Formula  Case  Functional  Remark  Most positive thermodynamically stable charge state [e]  Minimum stable charge state [e]
ZB indium arsenide  Zr_In  r²SCAN+rVV10 with HSE06 band edges  this method missed its lab check  1  0.00